According to HSE06 hybrid DFT, AuCuCs2Cl2Br4 in I4/mmm has a calculated widest gap near the Fermi level of 2.112 eV and a calculated gap between filled and empty levels of 0.997 eV.
At the r²SCAN-L level, Nb6VAl in Pm-3 shows a density of states within about 0.4 eV of the Fermi level of 1.093 states/eV per atom.
According to r2SCAN meta-GGA, Ga4ZnMnO8 in F-43m has an electron effective mass of 0.25 electron masses.
According to HISS, the (100) surface of BaIrRhP2 in I-4m2 (3.9 Å film) (remark: doubtful: the cells may differ in a second way, such as a distortion that only some of them made, so their differences needn't come from the stated change) has a work function of 4.52 eV.